Computed values

r2SCAN predicts that substitutional vanadium on the Cu site in Cu2ZnSnSe4 (I-42m) (substituted fraction x = 1/8) has a substitution energy E_sub of 0.3 eV.